First-principles data

## monoclinic HfO2, In atom occupying a Hf lattice site, net spin 1 μB at charge 0 and 0 μB at charge -1
HISS results
remark: the same atoms are lower as another defect; such values missed their lab check
vertical emission energy if radiative (electron capture at charge 0): 3.94 eV